{"formula": "amorphous SiO2 with 4.1 OH per nm²", "case": "reaction [C5H9O2]* + HfCl4 → Cl* + [C5H9O2]HfCl3 at a full inhibitor layer of pivalic acid (bound by tBuCOOH + OH* → C5H9O2* + H2O; 2.8 per nm²), less one molecule per cell,, 1.45 nm² cell", "xc": "optB88-vdW//r2SCAN+rVV10", "remark": "not checked against measurements; one patch of a glass that a learned potential made; the slab has a lower form", "ΔETS (vs. separated reactants) [eV]": 0.35, "surface reaction barrier starting from the adsorbed state [eV]": 1.59, "reaction energy from the separated reactants to the adsorbed products [eV]": -0.41, "ΔE_rxn (separated reactants → separated products) [eV]": 0.35}